ScInAl$_{2}$N$_{4}$ (I-4), Y at the Sc position ($\mathrm{Y_{Sc}}$), 1/4 substitution by r2SCANh -> calculated largest spacing between adjacent energy levels near the Fermi level 3.390 eV, calculated HOMO-LUMO energy gap ΔE$_{HL}$ 3.390 eV